Compound & Symmetry & System & Theory & Remark & Ionization energy [eV] \\
\hline
In$_{2}$TeSe & R3m & ultrathin sheet, 2 layers & r2SCAN+D3(BJ) & doubtful & 5.31 \\
3C-silicon carbide(110) & - & 15.4 Å film, hydrogen-capped & PBE & - & 5.08 \\